At the HSE06+D3(BJ) level, ZrSn2S5Se in P3m1, trigonal (+1.6% biaxial strain in the (0001) plane) shows a volume of 22.5 Å³ per atom.
According to HSE, Co3SiAl2 in P4/mmm, tetragonal has a volume of 11.1 Å³ per atom.